Computed values

SbI3Cl6 (space group C2/m) (temperature: 300, doping: 20) was studied in r2SCAN, where its calculated signed energy gap E_g including SOC (negative for overlapping bands) equals 2.21 eV.